Calculated properties

| Compound | Case | Method | Mean bond length of Ag (inside a domain) [Å] | Mean bond length of Ag (at the wall) [Å] | Mean bond length of Ag (at the moving wall's transition state) [Å] |
|---|---|---|---|---|---|
| 180° domain wall on the (21-30) plane in wurtzite AgI | IDB*, kink density 1 per 2.5 cells, wall displacement via kink migration, ε_xx = ε_yy = +3% with z along the polar axis | r²SCAN+rVV10 | 2.846 | 2.864 | 2.856 |